Calculated properties

TiNBr (Pca21), gap: HSE06, wavelength: 589, thickness: 500
functional: r²SCAN+rVV10 with independent particles and HSE06's gap, at long wavelengths
zero-frequency IPA refractive index n(0): 2.23
IPA birefringence Δn(0) in the static limit: 0.129

MgSiAsP (I212121), gap: HSE06, wavelength: 589, thickness: 500
functional: r²SCAN+rVV10 with independent particles and HSE06's gap, at long wavelengths
zero-frequency IPA refractive index n(0): 2.85
IPA birefringence Δn(0) in the static limit: 0.031